Formula & Method & Radiative capture coefficient Cn [10⁻¹³ cm³/s] \\
\hline
C–Si complex in Al26Ga10N36 & HSE06 momentum matrix elements and transition energies & 4.76 \\
Al18Ga18N36 doped with mercury & HSE06 momentum matrix elements and transition energies & 0.659 \\